Simulation summary

Crystal	Space group	Functional	Result
(110) MnNi2 surface	Immm	r2SCAN	vacuum work function 4.72 eV
aluminum monofluoride	F-43m	GW (G0W0@r2SCAN)	computed E_gap 0.75 eV